Compound & Space group & Case & Functional & Remark & Net magnetic moment [μB/atom] \\
\hline
tetragonal PdPtCo$_2$ (110) & P4/mmm, #123 & 5.6-Å-thick slab & GGA-PBEsol & - & 1.22 \\
Co2NiPt7Pd2 & I4mm & - & HSE06 & - & 0.69 \\
trigonal GaMnInF$_6$ (11-20) & P312, #149 & 8.1-Å-thick slab & GGA-PBEsol & - & 0.56 \\
Sr2CoTcO6 & I4/m & (100) surface, 10.9 Å film & HSE06 & not the ground state & 0.20 \\
CrRh5 & Cmmm & (010) surface, 11.2 Å film & GGA-PBEsol & - & 0.12 \\
ThCr2Si2-type Fe$_2$NpGe$_2$ (100) & - & 4.0-Å-thick slab & rev-vdW-DF2 & - & 0.21 \\
monoclinic Ni$_2$PtRh$_2$Co$_3$ & Cm, #8 & - & HSE06 & - & 1.26 \\
trigonal PtCo (10-10) & P-3m1, #164 & 6.9-Å-thick slab & r²SCAN & doubtful: the cells may differ in a second way, such as a distortion that only some of them made, so their differences needn't come from the stated change & 1.18 \\
Mn3Rh2Pt & P-3m1 & - & r²SCAN & - & 2.21 \\
CoAu5 & - & (101) film, about 11 Å thick ({331} on the underlying cubic axes), with Ni for the outermost Au & GGA-PBEsol & - & 0.39 \\
ferropseudobrookite (Ti$_2$FeO$_5$) & - & (001) surface plane, 10.0-Å-thick slab & HSE06 & - & 0.50 \\
GdLa2O3 & P-3m1 & (10-10) surface, 9.2 Å film & r²SCAN & - & 1.21 \\
hexagonal Cu$_2$Ni$_7$ (10-10) & P-62m, #189 & 11.7-Å-thick slab & GGA-PBEsol & - & 0.45 \\
rhombohedral Ga$_4$NiCo$_2$Ir (11-20) & R-3m, #166 & 4.1-Å-thick slab & HISS & - & 0.45 \\
cubic AlFeCrHf & F-43m, #216 & - & HSE06 & doubtful & 0.75 \\
CoNiCu2 & P3m1 & - & HSE06 & - & 0.67 \\
tetragonal FeTaZr$_2$ & P4mm, #99 & - & LDA & - & 0.16 \\
monoclinic TiRbSe$_2$ (001) & C2/c, #15 & 8.3-Å-thick slab & GAM & - & 0.25 \\
rhombohedral Mn$_6$Si$_3$Ge & R3m, #160 & - & GGA-PBEsol & - & 0.59 \\
Cr2CoB2 & P4/mbm & - & GGA-PBEsol & - & 0.10 \\
CoPt2Ni3 & P-3m1 & (10-10) surface, 6.8 Å film & r²SCAN & - & 0.90 \\
monoclinic Zn$_3$Ni$_7$ (010) & C2/m, #12 & 3.6-Å-thick slab & HISS & doubtful: the cells may be in different spin or electronic states, so their differences needn't come from the stated change & 0.63 \\
naquite (FeSi) & - & (001) surface plane, 4.4-Å-thick slab & HSE06 & - & 1.11 \\
cubic MnRbFrF$_6$ & F-43m, #216 & - & GGA-PBEsol & - & 0.33 \\